Relaxed structures from a DFT study of a Si vacancy near the interface of nitrided SiO2 on the polar faces of 4H-SiC

They can include metastable forms and reference structures, such as a clean host or a free molecule. Learned potentials proposed many of the starting structures, and made any amorphous part.

A periodic cell (C166H6N26O124Si243, charge -1, net moment 1 μB), relaxed in HSE06:
565
Lattice="10.6704 11.089 0 -11.524 11.089 0 -0.4669 -0.38 26.8402" pbc="T T T"
C -3.541 11.795 0.563
C 7.562 11.794 0.569
C 3.283 7.294 0.717
C 0.199 7.947 0.7
C -9.497 13.156 0.748
C 1.599 13.155 0.731
C 2.855 18.388 0.71
C -0.228 19.04 0.704
C -0.97 2.944 0.834
C -4.768 6.525 0.765
C -1.401 14.034 0.823
C -5.192 17.612 0.775
C 1.208 5.062 0.901
N -2.731 8.794 0.91
N 8.369 8.791 0.917
N -5.701 9.575 0.898
N 5.401 9.571 0.897
N -0.559 10.977 0.92
N 10.54 10.976 0.932
N 4.575 12.472 0.95
C 0.78 16.155 0.889
N -1.856 5.83 1.035
N -8.656 10.258 0.977
N 2.444 10.255 0.965
N -6.526 12.475 0.962
N -4.435 14.704 0.999
N 6.666 14.704 0.999
N -7.337 15.378 1.011
N 3.76 15.38 0.996
N -2.282 16.919 1.036
Si -6.08 7.863 1.311
Si 5.021 7.859 1.314
Si -1.059 9.294 1.316
Si -4.003 10.014 1.282
Si 7.1 10.011 1.285
Si -1.801 12.229 1.333
Si 9.304 12.228 1.348
Si -1.483 20.383 1.329
Si -3.059 7.084 1.422
Si 1.986 8.555 1.354
Si -6.968 10.767 1.401
Si 4.134 10.764 1.389
Si -9.954 11.421 1.404
Si 1.144 11.419 1.381
Si -4.85 12.999 1.379
Si 6.252 12.998 1.375
Si -7.772 13.685 1.41
Si 3.328 13.685 1.387
Si 0.332 14.428 1.448
Si 2.511 16.614 1.449
Si -3.483 18.172 1.433
Si 1.558 19.647 1.36
Si 0.761 3.336 1.468
Si -2.324 4.143 1.466
Si 2.938 5.518 1.464
Si -0.169 6.252 1.498
Si -2.756 15.232 1.461
Si -5.688 15.872 1.467
Si 5.409 15.874 1.456
Si -0.595 17.346 1.496
C -6.116 7.783 3.218
C 4.986 7.779 3.221
C 1.984 8.504 3.245
C -0.981 9.248 3.222
C -3.979 10.04 3.203
C 7.123 10.036 3.206
C -1.85 12.231 3.232
C 9.256 12.231 3.248
C 1.556 19.594 3.25
C -1.405 20.334 3.232
C 0.739 3.339 3.33
C -2.27 4.097 3.328
C 2.873 5.566 3.329
C -0.13 6.292 3.346
C -3.132 7.068 3.289
C -6.966 10.742 3.279
C 4.134 10.74 3.269
C -9.955 11.478 3.286
C 1.143 11.476 3.266
C -4.822 12.953 3.264
C 6.277 12.952 3.259
C -7.823 13.688 3.299
C 3.278 13.688 3.276
C 0.311 14.43 3.311
C -2.701 15.184 3.323
C -5.675 15.924 3.326
C 5.418 15.927 3.316
C 2.445 16.662 3.312
C -0.555 17.384 3.342
C -3.553 18.152 3.302
Si 0.3 1.618 3.945
Si -3.552 5.34 3.931
Si 4.576 6.069 3.928
Si 1.582 6.794 3.928
Si -1.421 7.549 3.913
Si -4.412 8.309 3.874
Si 6.692 8.305 3.881
Si -7.401 9.016 3.89
Si 3.702 9.012 3.88
Si 0.713 9.746 3.885
Si -2.271 10.496 3.859
Si 8.834 10.493 3.869
Si -5.26 11.239 3.903
Si 5.844 11.236 3.894
Si -8.249 11.964 3.935
Si 2.852 11.966 3.906
Si -0.136 12.702 3.901
Si -3.129 13.45 3.911
Si 7.974 13.448 3.91
Si -6.108 14.185 3.927
Si 4.993 14.187 3.91
Si 2.018 14.927 3.929
Si -0.985 15.659 3.943
Si -3.977 16.425 3.946
Si 4.145 17.163 3.92
Si 1.155 17.888 3.931
Si -1.842 18.638 3.93
Si 0.287 20.838 3.909
Si 2.436 3.83 3.967
Si -0.551 4.561 3.967
C 0.299 1.625 5.837
C -0.548 4.57 5.848
C -3.56 5.343 5.8
C 4.574 6.071 5.807
C 1.578 6.803 5.808
C -1.429 7.557 5.789
C -4.419 8.298 5.776
C 6.687 8.29 5.783
C -7.399 9.015 5.792
C 3.703 9.011 5.782
C 0.717 9.746 5.778
C -2.275 10.493 5.76
C 8.829 10.485 5.765
C -5.261 11.237 5.799
C 5.841 11.232 5.789
C -8.244 11.968 5.814
C 2.855 11.97 5.796
C -0.137 12.705 5.788
C -3.126 13.449 5.8
C 7.974 13.447 5.792
C -6.104 14.19 5.806
C 4.995 14.191 5.794
C 2.011 14.932 5.808
C -0.986 15.666 5.818
C -3.978 16.422 5.822
C 4.138 17.164 5.801
C 1.151 17.891 5.816
C -1.846 18.636 5.811
C 0.292 20.839 5.788
C 2.426 3.837 5.854
Si -2.286 4.1 6.397
Si 2.87 5.571 6.426
Si -0.147 6.326 6.402
Si -3.137 7.067 6.412
Si -6.119 7.798 6.426
Si 4.988 7.791 6.426
Si 2 8.523 6.423
Si -0.994 9.274 6.409
Si -3.984 10.011 6.414
Si 7.125 10.005 6.414
Si -6.972 10.741 6.439
Si 4.135 10.735 6.416
Si 1.146 11.468 6.402
Si -1.847 12.21 6.401
Si 9.26 12.202 6.405
Si -4.835 12.957 6.438
Si 6.272 12.955 6.417
Si 3.292 13.697 6.415
Si 0.299 14.433 6.417
Si -2.703 15.181 6.42
Si -5.685 15.915 6.44
Si 5.408 15.925 6.419
Si 2.436 16.664 6.425
Si -0.564 17.405 6.424
Si -3.552 18.147 6.432
Si 1.566 19.621 6.449
Si -1.405 20.361 6.434
Si -9.941 11.478 6.498
Si -7.821 13.682 6.452
Si 0.739 3.328 6.556
C -2.355 4.125 8.253
C -5.285 4.837 8.303
C 2.868 5.591 8.292
C -0.173 6.402 8.261
C -3.139 7.067 8.3
C -6.117 7.786 8.315
C 4.988 7.788 8.315
C -9.088 8.511 8.344
C 2 8.532 8.316
C -0.997 9.298 8.297
C -3.982 10.005 8.306
C 7.119 9.998 8.304
C -6.965 10.727 8.331
C 4.134 10.733 8.311
C -9.943 11.407 8.304
C 1.151 11.464 8.28
C -1.843 12.208 8.278
C 9.245 12.199 8.268
C -4.824 12.951 8.327
C 6.263 12.954 8.301
C -7.655 13.738 8.278
C 3.297 13.697 8.291
C 0.3 14.434 8.297
C -2.71 15.187 8.29
C -5.689 15.925 8.328
C 2.438 16.655 8.301
C -0.57 17.408 8.298
C -3.552 18.141 8.322
C -1.421 20.362 8.323
C 0.593 3.492 8.435
Si -1.12 2.866 8.812
Si 1.124 5.222 8.842
Si -4.016 3.605 8.913
Si -1.852 5.829 8.896
Si -4.842 6.557 8.935
Si 0.275 8.076 8.93
Si -2.697 8.788 8.93
Si 8.413 8.78 8.943
Si 5.418 9.501 8.945
Si -11.589 11.022 8.935
Si -0.553 11.005 8.93
Si -3.546 11.725 8.937
Si 7.555 11.721 8.926
Si 4.562 12.458 8.933
Si 1.601 13.175 8.884
Si -1.442 13.937 8.868
Si -4.41 14.684 8.943
Si 3.697 15.424 8.945
Si 0.726 16.196 8.892
Si -2.264 16.902 8.937
Si 4.114 4.332 8.969
Si 6.267 6.553 8.95
Si -7.821 7.287 8.96
Si 3.284 7.297 8.952
Si -5.693 9.504 8.951
Si 2.427 10.247 8.95
Si -8.704 10.285 8.963
Si -6.557 12.449 8.964
Si -0.138 19.13 8.955
Si 0.757 3.307 10.386
C -1.038 2.826 10.658
C 1.166 5.129 10.7
C 1.62 13.155 10.743
C -1.44 13.924 10.716
C -3.976 3.595 10.799
C -1.827 5.804 10.788
C -4.824 6.545 10.83
C 0.28 8.035 10.831
C -2.683 8.781 10.822
C 5.415 9.482 10.845
C -0.537 10.996 10.834
C -3.545 11.723 10.835
C 7.559 11.719 10.82
C 4.564 12.453 10.827
C -4.39 14.683 10.839
C 0.738 16.197 10.753
C -2.252 16.888 10.839
C -5.248 17.632 10.846
C -3.109 19.866 10.838
C -7.819 7.276 10.87
C 3.28 7.274 10.855
C -5.688 9.487 10.854
C 2.425 10.231 10.861
C -8.685 10.259 10.892
C -11.631 10.989 10.852
C -6.572 12.461 10.862
C -7.382 15.419 10.876
C 3.717 15.419 10.854
C -0.147 19.106 10.869
Si 0.306 14.423 11.139
Si -1.381 1.144 11.402
C 1.842 2.263 11.364
Si -2.235 4.054 11.351
Si -0.112 6.282 11.409
Si -3.103 7.043 11.405
Si 7.123 9.999 11.447
Si -1.818 12.231 11.432
Si -4.838 12.962 11.448
Si 6.276 12.959 11.42
Si -2.659 15.15 11.438
Si -3.531 18.136 11.437
Si -5.231 4.819 11.462
Si 2.834 5.538 11.466
Si 4.987 7.748 11.489
Si -6.11 7.751 11.49
Si -9.115 8.507 11.494
Si 1.986 8.495 11.47
Si -0.978 9.281 11.459
Si -3.98 9.996 11.451
Si -6.968 10.726 11.48
Si 4.143 10.724 11.454
Si 1.164 11.483 11.495
Si -7.828 13.712 11.54
Si 3.28 13.688 11.454
Si -5.659 15.908 11.484
Si 2.418 16.632 11.489
Si -0.545 17.366 11.49
Si -1.402 20.37 11.476
Si -9.958 11.485 11.569
C 1.1 2.978 12.59
C 0.321 14.405 12.862
C -2.137 4.012 13.245
C -1.342 1.151 13.299
C -0.086 6.198 13.34
C -3.073 7.034 13.27
C -3.968 9.988 13.338
C 7.123 10.001 13.335
C 4.15 10.701 13.345
C -1.775 12.24 13.329
C -4.806 12.954 13.32
C 6.279 12.965 13.29
C -3.513 18.137 13.303
C -5.157 4.813 13.378
C 2.843 5.477 13.399
C -6.108 7.703 13.414
C 4.978 7.706 13.411
C -9.114 8.453 13.386
C 1.977 8.464 13.357
C -0.967 9.284 13.369
C -6.938 10.688 13.377
C -7.742 13.679 13.445
C 3.277 13.689 13.362
C -2.605 15.125 13.357
C -5.596 15.906 13.401
C 2.417 16.572 13.428
C -0.543 17.325 13.446
C -1.397 20.383 13.395
C 1.178 11.491 13.484
Si -0.269 4.288 13.553
C -9.9 11.426 13.566
Si 0.415 1.759 13.815
Si 2.293 3.685 13.818
Si -2.651 2.341 13.875
Si -3.374 5.298 13.869
Si -1.389 7.535 13.91
Si -7.398 8.956 13.939
Si 3.694 8.967 13.914
Si -2.273 10.53 13.933
Si 8.823 10.544 13.93
Si 5.845 11.244 13.93
Si -0.052 12.914 13.883
Si -3.088 13.427 13.921
Si 1.8 14.809 13.875
Si -0.785 15.457 13.891
Si -3.843 16.41 13.922
Si -6.518 5.943 14.043
Si 4.565 5.938 14.045
Si 1.583 6.696 14.045
Si -4.372 8.237 13.954
Si 6.71 8.255 13.963
Si -5.244 11.23 13.952
Si -8.154 11.948 14.049
Si 2.922 11.965 13.994
Si -6.04 14.199 14.026
Si 5.017 14.203 13.973
Si -1.835 18.656 13.959
Si -10.362 9.696 14.097
Si 0.732 9.724 14.051
Si 1.156 17.795 14.086
C 0.712 3.323 14.913
C 0.324 14.371 15.174
H -4.34 8.221 15.434
H 6.72 8.257 15.444
O -2.68 2.203 15.519
O -3.069 5.386 15.482
O 3.493 8.925 15.536
O -3.556 16.526 15.538
N -1.537 7.714 15.629
O -7.599 8.9 15.563
O -2.515 10.713 15.571
O 8.569 10.753 15.564
O 3.229 12.048 15.618
O -3.092 13.257 15.562
O 4.55 5.639 15.687
N -5.185 11.484 15.696
N 5.895 11.506 15.672
O -7.839 12.042 15.672
N 4.962 14.183 15.738
O 4.147 16.751 15.685
N -2.005 18.84 15.675
N 1.636 6.768 15.83
N 0.748 9.405 15.798
N -6.075 14.18 15.787
N 0.322 20.47 15.84
N 1.217 17.846 15.873
H 0.523 3.443 15.972
Si -3.562 11.824 16.184
Si 7.517 11.865 16.16
Si -8.954 8.398 16.297
Si 2.138 8.41 16.258
Si -6.416 12.544 16.313
Si 4.644 12.548 16.275
H 0.31 14.34 16.262
Si -2.056 6.257 16.389
Si -2.519 17.384 16.431
O -0.692 5.393 16.701
Si -0.601 8.738 16.671
Si -6.488 15.57 16.738
Si 4.604 15.569 16.719
O -1.154 16.503 16.704
Si -1.033 19.827 16.711
Si 0.638 6.232 17.166
Si 0.192 17.314 17.186
O -4.952 5.159 17.694
O -2.843 6.724 17.694
O 0.047 7.654 17.704
O 7.509 11.991 17.741
O -5.401 16.276 17.723
O -0.394 18.734 17.739
O -8.507 8.403 17.827
O 2.593 8.39 17.788
O -1.299 9.656 17.809
O -3.567 11.938 17.765
O -7.581 14.997 17.836
O 3.515 15.009 17.829
O -3.278 17.833 17.756
O -1.743 20.748 17.838
O -6.566 12.597 17.931
O 4.486 12.596 17.892
Si -4.183 6.332 18.488
Si -4.631 17.439 18.527
O 1.185 5.647 18.604
O 0.733 16.718 18.621
O -5.086 7.666 18.67
O 5.992 7.686 18.686
Si 3.571 13.658 18.735
O 0.328 0.616 18.8
O -0.164 11.731 18.816
Si -7.498 13.658 18.757
O 2.083 13.059 18.92
O -8.973 13.04 18.951
Si -1.078 10.44 19.2
Si 7.219 11.49 19.238
Si -1.491 21.552 19.21
Si 2.476 8.847 19.314
O -5.067 10.323 19.294
O 6.062 10.348 19.282
O 2.056 10.407 19.318
Si -3.887 11.441 19.257
Si -8.609 8.823 19.363
O -8.988 10.392 19.415
Si 1.288 11.816 19.532
Si -9.77 11.801 19.564
Si -5.535 8.816 19.718
Si 5.551 8.858 19.713
O -2.525 10.77 19.765
O 8.601 10.875 19.757
O -3.623 5.806 19.901
O 3.959 8.804 19.937
O -4.08 16.905 19.942
Si 0.705 6.37 20.016
O -7.122 8.721 19.973
Si 0.258 17.449 20.031
O -0.931 6.199 20.117
O 1.453 7.831 20.069
O -4.085 12.781 20.134
O 6.989 12.822 20.117
O -1.379 17.289 20.13
O 1.015 18.904 20.095
O 4.17 13.847 20.216
O -6.902 13.881 20.233
O -0.363 9.807 20.552
O -0.803 20.911 20.571
Si -2.274 5.509 20.741
O -2.597 14.957 20.83
Si -2.715 16.586 20.751
O -2.169 3.881 20.856
O -4.845 8.456 21.125
O 6.205 8.484 21.132
O 1.007 11.946 21.136
O -10.101 11.961 21.155
Si -3.189 2.706 21.324
Si -3.595 13.774 21.325
O 1.204 5.673 21.397
O 0.756 16.743 21.407
Si -6.388 13.694 21.749
Si 4.69 13.692 21.735
Si -10.889 10.698 21.83
Si 0.221 10.682 21.813
O -4.963 14.455 21.881
O 6.104 14.475 21.863
O 7.634 10.411 22.148
O -2.527 6.118 22.207
O -3.477 10.419 22.17
O -6.078 12.156 22.167
O 5.02 12.165 22.179
O -2.951 17.161 22.233
O -2.478 1.837 22.494
Si -4.473 9.201 22.491
Si 6.625 9.21 22.492
O -2.867 12.922 22.496
O 3.557 14.205 22.749
O -0.569 0.09 22.767
O -9.843 9.94 22.809
O 1.27 9.932 22.794
O -0.986 11.15 22.754
O -7.51 14.204 22.775
Si 1.3 5.774 23.002
Si -2.539 11.419 23.007
Si 8.542 11.428 23
Si 0.859 16.866 23.01
O -5.768 9.803 23.237
O 5.357 9.823 23.274
O -3.748 8.148 23.431
O 7.357 8.139 23.404
O 1.852 4.361 23.519
Si -3.358 6.597 23.485
O 2.338 6.915 23.469
Si -6.229 11.313 23.54
O 1.414 15.458 23.54
Si -3.789 17.677 23.492
O 1.901 18.01 23.462
Si 4.873 11.329 23.557
O -4.691 5.702 23.684
O -5.128 16.792 23.693
O -0.086 6.097 23.757
O -0.523 17.198 23.764
O -7.787 11.299 23.881
O 3.313 11.296 23.887
Si 3.196 3.661 24.045
Si 2.763 14.75 24.036
Si -9.061 10.37 24.169
Si 2.037 10.366 24.162
O -2.883 11.109 24.574
O 8.186 11.106 24.562
O -6.52 7.316 24.668
O 4.579 7.324 24.689
O 4.195 4.691 24.788
Si -5.804 5.869 24.832
Si 5.29 5.873 24.847
O -2.446 6.531 24.796
Si -8.113 7.527 24.799
Si 2.984 7.526 24.808
O -5.366 11.934 24.781
O 5.72 11.964 24.802
O 3.778 15.769 24.771
O -2.885 17.631 24.809
O -8.542 9.058 24.929
O 2.547 9.056 24.931
Si -0.966 6.044 25.115
O -10.001 11.24 25.142
O 1.086 11.239 25.124
O -8.875 13.636 25.082
O 2.222 13.63 25.07
Si -1.403 17.141 25.121
O -0.043 2.172 25.246
O -0.477 13.266 25.234
O -2.81 2.359 25.374
O -3.248 13.45 25.367
O -1.12 4.47 25.497
Si -3.911 11.947 25.527
Si 7.184 11.953 25.533
O -1.558 15.563 25.492
Si 1.433 1.665 25.712
Si 1 12.753 25.695
Si -1.792 14.004 25.849
Si -1.355 2.912 25.86
O -0.3 7.139 26.146
O 2.12 17.811 26.143
O -0.731 18.233 26.15
O -5 5.89 26.223
O 2.544 6.719 26.151
O -5.423 16.976 26.233
H 0.351 15.782 26.64
H 0.783 4.683 26.652
